DFT results

At the rev-vdW-DF2 level, the reaction CH3C* + O* → CH2C* + OH* on Mo(321) (remark: not checked against measurements) shows a ΔE<sub>rxn</sub> (species adsorbed separately) of 0.21 eV.
At the rev-vdW-DF2 level, the reaction MoCpN* → MoN* + (Cp)* on Mo/N-terminated β-Mo2N(001) (remark: this method puts whole depositions too far uphill) shows a ΔE<sub>rxn</sub> (species adsorbed separately) of 0.62 eV.
According to RPBE//rev-vdW-DF2, the reaction Ru(dmbd)(CO)2* → Ru(CO)2* + dmbd* on Ru(10-11) (dmbd: 2,3-dimethylbutadiene) (remark: this method puts whole depositions too far uphill) has a ΔE<sub>rxn</sub> (species adsorbed separately) of -0.16 eV.
According to RPBE//rev-vdW-DF2, Br loss from TiBr<sub>4</sub>* to give TiBr<sub>3</sub>* and Br* on the Si-terminated (210) facet of TiSi (axis convention b < c < a) (remark: this method puts whole depositions too far uphill) has a ΔE<sub>rxn</sub> (species adsorbed separately) of -0.53 eV.
At the RPBE//rev-vdW-DF2 level, the reaction Ni(CH3N(CH3)CH2C(CH3)O)(dmap)* → Ni(dmap)* + CH3N(CH3)CH2C(CH3)O* on Si-terminated NiSi2(111) (dmap: 1-dimethylamino-2-propoxide) (remark: this method puts whole depositions too far uphill) shows a ΔE<sub>rxn</sub> (species adsorbed separately) of -1.33 eV.
According to r²SCAN on r²SCAN+rVV10 geometries, the reaction Si-N + H2 → Si-H + H-N of one molecule with one Si-N bond in amorphous SiOCN network in which 11% of the atoms are hydrogen (simulation cell Si<sub>40</sub>O<sub>40</sub>N<sub>18</sub>C<sub>10</sub>H<sub>14</sub>) (mean over 3 typical bonds) (remark: the same calculation in r2SCAN+rVV10 missed its lab check on reaction energies; the glass is a bond-switching model; at some sites the attacked bond doesn't fully break) has a reaction energy relative to the gas-phase molecule and the pristine glass (negative = exothermic) of 1.84 eV.
According to optB88-vdW//rev-vdW-DF2, the reaction WH(Cp)* → W(Cp)* + H* on W(110) (remark: this method puts whole depositions too far uphill) has a ΔE<sub>rxn</sub> (species adsorbed separately) of 0.21 eV.
According to r²SCAN+rVV10//rev-vdW-DF2, the reaction NH* + O* → OH* + N* on Cu(111) (remark: not checked against measurements) has a ΔE<sub>rxn</sub> (species adsorbed separately) of 0.68 eV.
According to r²SCAN+rVV10//rev-vdW-DF2, the bond scission of adsorbed CH<sub>3</sub>CHCH that gives CH<sub>3</sub>CHC* and H* on cobalt (0001) (remark: not checked against measurements) has a ΔE<sub>rxn</sub> (species adsorbed separately) of -0.20 eV.
According to RPBE//rev-vdW-DF2, dissociation of adsorbed SiCl<sub>2</sub>N(CH<sub>3</sub>)<sub>2</sub> into SiClN(CH<sub>3</sub>)<sub>2</sub>* and Cl* on Si-terminated TaSi<sub>2</sub>(10-12) (remark: not checked against measurements) has a ΔE<sub>rxn</sub> (species adsorbed separately) of -0.01 eV.
At the rev-vdW-DF2 level, the fragmentation of surface-bound SiCl<sub>2</sub>N(C(CH<sub>3</sub>)(NCH<sub>3</sub>))(CH<sub>3</sub>) into SiCl<sub>2</sub> and N,N'-dimethylacetamidinate (Me-amd) adsorbates on MnP-type RhSi(011) with silicon termination (lattice constants b < a < c) (Me-amd: N,N'-dimethylacetamidinate) (remark: not checked against measurements) shows a ΔE<sub>rxn</sub> (species adsorbed separately) of -0.07 eV.
At the rev-vdW-DF2//r²SCAN+rVV10 level, the reaction C (second layer) + Ge (top layer) → C (top layer) + Ge (second layer) (direct exchange between the top two layers; the two bonded atoms swap places directly, with no adatom or vacancy to help) on clean Si(001)-(2×1) capped with a single atomic layer of Ge (2.36 nm² cell) (remark: not checked against measurements) shows a reaction energy (negative = exothermic) of 0.31 eV.